{"formula": "MoRhP", "sg": "Pnma", "case": "(010) surface, 5.8 Å film", "xc": "DFT (r2SCAN)", "calculated Eg [eV]": 0.0}
{"formula": "AgF3", "sg": "Im-3", "case": "neutral copper at an interstitial site, 32-atom supercell, F-rich conditions", "xc": "DFT-PBEsol", "defect formation enthalpy ΔHf [eV]": -2.5}
{"formula": "FeNb14W", "sg": "P4/mmm", "case": "neutral missing niobium atom (site 5 of 5), relative to the pure elements, supercell of 32 atoms", "xc": "hybrid DFT (HSE06)", "remark": "doubtful: it includes the strain energy of another functional's geometry", "defect formation enthalpy ΔHf [eV]": 1.3}
{"formula": "Ge4HfNi6", "sg": "P-6m2", "case": "gold substituting for nickel (11-fold site), substitution level 1/18", "xc": "DFT (r2SCAN)", "mean density of states in a window of roughly ±0.4 eV centred on EF [states/eV per atom]": 0.469}
{"formula": "CoCu6Ni4Ru", "sg": "Cm", "xc": "hybrid DFT (HSE06)", "remark": "doubtful: it includes the strain energy of another functional's geometry", "formation energy per atom [eV atom⁻¹]": 0.1}
{"formula": "Ir2La5", "sg": "C2/c", "case": "(001) surface plane, film thickness 7.3 Å", "xc": "MACE-MPA-0 (machine-learned potential)", "surface energy [J/m²]": 0.7}
{"formula": "Sb6SSe3Te5", "sg": "Cm", "xc": "SevenNet-0+D3(BJ) (machine-learned potential)", "K0 [GPa]": 41}
{"formula": "Co3Fe6Ni3Pt2", "sg": "Amm2", "xc": "DFT-PBEsol", "mean density of states in a window of roughly ±0.4 eV centred on EF [states/eV per atom]": 1.077, "spin polarisation of the electronic states near the Fermi level [%]": -57.35, "max. atomic spin moment ms [μ_B]": 2.771, "ΔH_mix relative to Fe3Co3Pt (I4mm) and Fe3Ni3Pt (I4mm) [meV atom⁻¹]": 27.58}
{"formula": "CdHgSe2", "sg": "Cm", "xc": "DFT (r2SCAN)", "V/N [A^3/atom]": 29}
{"formula": "Al6TaV", "sg": "P4/mmm", "xc": "DFT-PBEsol", "mean density of states in a window of roughly ±0.4 eV centred on EF [states/eV per atom]": 0.244, "Hill shear modulus [GPa]": 107.5, "Young's modulus (Voigt–Reuss–Hill average) [GPa]": 254.4, "elastic stiffness constant C11 [GPa]": 250.3, "elastic stiffness constant C12 [GPa]": 100.3, "elastic stiffness constant C13 [GPa]": 54.79}
{"formula": "As2Ga2InSb", "sg": "Imm2", "case": "(100) surface plane, film thickness 8.4 Å", "xc": "DFT (r2SCAN)", "calculated direct gap Eg,dir [eV]": 1.272}
{"formula": "LaLiPtSn", "sg": "F-43m", "case": "iridium substituting for platinum, substitution level 1/8", "xc": "BLYP", "remark": "doubtful: it includes the strain energy of another functional's geometry", "substitution energy [eV]": 1.0}